DFT results

Task: estimate the DFT-r2SCAN result for CuNi3Co3 (P2/m) (remark: the magnetic order is undecided).
Answer: magnetization 1.20 T, Fermi-level spin polarization magnitude 58 % and magnetic energy difference ΔE = E_other − EFM (lowest-energy other order) 0.0 meV per magnetic atom

Task: estimate the DFT-r2SCAN result for MnCo2ZnAl4 (R-3m).
Answer: shear elastic modulus 51 GPa and Young's modulus (Y) 135 GPa

Task: estimate the DFT-r2SCAN result for WHfO4 (P21/c).
Answer: atomic volume 11.8 Å3/atom

Q: What does PBEsol+DMFT at 600 K with a fixed double counting, paramagnetic give for Al16Fe4Nb3Ti (P4/mmm) (double counting: fixed, bands: pbesol, kelvin: 600)?
A: The paramagnetic DMFT band gap is 0.0 eV, the DMFT mass renormalization is 3.91, the coefficient of the T-linear electronic heat capacity per formula unit in DMFT is 215.1 mJ/(mol K²), the largest PM-state long-lived site magnetic moment along one axis calculated with DMFT is 1.52 μ_B and the maximum root-mean-square z component of the instantaneous local moment in DMFT is 2.12 μ_B.

Q: What does PET-OMat, harmonic, on a structure that the potential relaxed and DFT didn't give for NiY2SrO5 (Pnma)?
A: The minimum optical mode frequency at Γ from a machine-learning force field (MLFF, imaginary modes negative) is -77 cm^-1, the ω_max(Γ) (MLIP, no LO-TO splitting) is 612 cm^-1, the lowest phonon frequency at cell-doubling wavevectors from a machine-learning potential (negative if imaginary) is -73 cm^-1, the wavenumber of the largest imaginary mode from a machine-learned force field (written as negative, 0 if absent) is -77 cm^-1 and the highest phonon frequency from a machine-learned interatomic potential is 634 cm^-1.

Task: estimate the r²SCAN0 result for KNdP4O12 (P21).
Answer: formation enthalpy -2.73 eV atom⁻¹

Q: What does r²SCAN+rVV10 give for TiAl2AuS5 (Pc)?
A: The formation enthalpy is -1.16 eV atom⁻¹.

Task: estimate the r²SCAN+rVV10 result for ZnRbSb (P-6m2).
Answer: atomic volume 32.9 Å3/atom

Task: estimate the DFT-r2SCAN result for YGe3N5 (P212121).
Answer: mass density 5.43 g/cc, E_hull (compound itself excluded from the hull) 110 meV/atom and cohesive energy of the solid 4.86 eV atom⁻¹

Q: What does DFT-r2SCAN give for the (2 1 0) surface plane of InCo2Th2 (P4/mbm) (NSP calculation) (remark: perhaps lowered by a distortion)?
A: The surface energy per unit area is 1.30 J m⁻².

Task: estimate the DFT-r2SCAN result for WVN3 (Pmc21).
Answer: mass density 9.48 g/cc, cohesive energy of the solid 6.17 eV atom⁻¹ and density of states at the Fermi level 0.038 per eV per atom

Task: estimate the r²SCAN+U+rVV10 result for Fe3(PO4)(OH)6·6H2O (P1).
Answer: atomic volume 8.1 Å3/atom

Task: estimate the DFT-HSE06 result for SiOI2 (Pna21).
Answer: calculated Eg (direct) 4.65 eV

Q: What does DFT-r2SCAN give for Pd2Te (Pnma)?
A: The magnetization M is 0.00 μB/atom.

Task: estimate the DFT-r2SCAN result for Ni6NdCa (R3m) (remark: 4f moments left out; the magnetic order is undecided).
Answer: maximum local magnetic moment 0.39 μ_B, magnetization 0.15 T, Fermi-level spin polarization magnitude 37 % and magnetic energy difference ΔE = E_other − EFM (lowest-energy other order) 1 meV per magnetic atom

Q: What does DFT-PBEsol give for the (201) surface of Nb10V14GaSn7H2 (Cmmm)?
A: The surface energy per unit area is 2.02 J m⁻².

Task: estimate the DFT-r2SCAN result for Cr5Ge (P4/mmm).
Answer: magnetization M 0.34 μB/atom

Q: What does DFT-r2SCAN give for BiAlK (Pbcm)?
A: The formation enthalpy is -0.30 eV atom⁻¹.

Q: What does DFT-r2SCAN give for Co9Lu2Dy (R-3m) (remark: 4f moments left out)?
A: The magnetization M is 1.06 μB/atom.

Task: estimate the r²SCAN+rVV10 result for AuPdGd2Se5 (P1) (remark: the magnetic order is undecided).
Answer: maximum local magnetic moment 7.01 μ_B, magnetization 0.76 T, Fermi-level spin polarization magnitude 14 % and magnetic energy difference ΔE = E_other − EFM (lowest-energy other order) 0.0 meV per magnetic atom

Task: estimate the r²SCAN+rVV10 result for Sc2Pd3S6 (I-43m).
Answer: formation enthalpy -1.18 eV atom⁻¹

Q: What does DFT-r2SCAN give for the (0 0 1) surface plane of AlO4N (P21) (remark: may be polar)?
A: The surface energy per unit area is 0.37 J m⁻².

Q: What does DFT-r2SCAN give for RuTi2Zr (F-43m)?
A: The formation enthalpy is -0.29 eV atom⁻¹.

Q: What does r²SCAN+rVV10 give for Zr3PbO2 (P-4m2)?
A: The mass density is 8.32 g/cc, the E_hull (compound itself excluded from the hull) is 121 meV/atom, the cohesive energy of the solid is 6.45 eV atom⁻¹ and the density of states at the Fermi level is 0.23 per eV per atom.